DFT results

| Compound | Symmetry | System | experimental value | Theory | Remark | Result |
|---|---|---|---|---|---|---|
| ordered Hf₀.₇₅Zr₀.₂₅O₂ | Pmm2, #25 | N at the O position (site 3 of 6), N doping level: 6.25% | - | HSE06 | - | calculated largest energy gap near the Fermi level 2.975 eV; calculated energy gap between occupied and unoccupied states 1.753 eV; total spin magnetic moment of the cell 1 Bohr magnetons; maximum local spin moment 0.588 Bohr magnetons |
| α-cristobalite-like CO₂ | - | - | CO2 (solid, Pa-3): density 1522 kg/m³ (213 K) | PBE | - | cell parameter a 4.070 angstrom; c lattice constant 5.642 angstrom; crystallographic density Dx 3.127 g/cc; average nearest-neighbor distance ⟨dNN⟩ 1.377 angstrom; minimum interatomic distance 1.377 angstrom |
| InSe | R3m, #160 | 2D slab, 3-layer | - | PBE+D4 | - | cleavage energy 0.32 J/m2 |
| WSe₂ | - | P at the Se position in a sheet, site fraction 1/24 | - | PBEsol | doubtful: the k-mesh, or the interpolation on it, may be too coarse | electron work function 5.17 eV |
| ordered PtGe₀.₅Si₀.₅ | Pmma, #51 | - | - | PET-OMAD-S (machine-learned potential) | - | modulus of rigidity (Hill average) 56.94 GPa; isotropic Young's modulus in the Voigt–Reuss–Hill (VRH) scheme 154.4 GPa |
| collapsed tetragonal CaFe₂As₂ | - | - | - | PBEsol | - | mean atomic volume 15.9 Å^3/atom |
| PbPTe₃ | R3̄, #148 | 2D slab, 1 ML | - | rev-vdW-DF2 | - | valence band maximum below the vacuum level 5.31 eV |
| ordered Ga₀.₄Al₀.₆As₀.₈Sb₀.₂ (112̄0) surface | R3m, #160 | 6.1 Å thick film | - | r2SCAN | - | electron affinity (EA) 4.94 eV |
| rutile HfO₂ (110) surface | - | 10.4 Å thick film | bulk HfO2 (phase not stated): band gap 5.8 eV | r2SCAN | - | calculated electronic band gap 3.25 eV |
| Ti₅Ge₃ | P6₃/mcm, #193 | Zr at the Ti position (15-fold site), site fraction 1/20 | - | PBEsol | - | cell parameter a 7.515 angstrom; c lattice constant 5.162 angstrom; average distance from the dopant site to its 15 nearest neighbors 3.053 angstrom; ΔV_atom/V_atom 1.066 % |
| Sc₂InAl₃N₆ | Cm, #8 | neutral In antisite on the Al site (site 2 of 3), cell size N_atoms = 36 | - | LDA | - | calculated largest energy gap near the Fermi level 1.724 eV; calculated energy gap between occupied and unoccupied states 1.724 eV |
| CdS (112̄0) surface | P6₃/mmc, #194 | 3.8 Å thick film | CdS (phase not stated): ionisation energy 7.26 eV (photothreshold) | HSEsol | - | valence band maximum below the vacuum level 7.05 eV |